Simulation summary

## clean copper (111) surface, reaction AlEt3 → AlEt2* + Et* (AlEt3 = triethylaluminium), 0.88 nm² supercell
r²SCAN+rVV10 results
remark: crowded by its periodic images
Al–C separation at the saddle point for the bond that breaks: 2.83 Å
lower limit of the transition-state imaginary frequency: 85 cm^-1

## adsorbate-free Mo(110), reaction AlMe2* → AlMe* + Me* (further dissociation; following AlMe3 → AlMe2* + Me*; the grafted Al is bonded to three Mo of the surface), 1.12 nm² surface cell
r²SCAN+rVV10 results
transition-state interatomic distance of the Al–C bond broken in the reaction: 2.14 Å
lower bound on the TS imaginary frequency: 139 cm^-1

## bare Rh(111), reaction AlMe2* → AlMe* + Me* (further dissociation; following AlMe3 → AlMe2* + Me*; the grafted Al is bonded to three Rh of the surface), 0.99 nm² cell
r²SCAN+rVV10 results
remark: r2SCAN+rVV10's magnetism here may be an artefact
transition-state interatomic distance of the Al–C bond broken in the reaction: 2.52 Å
lower bound on the TS imaginary frequency: 66 cm^-1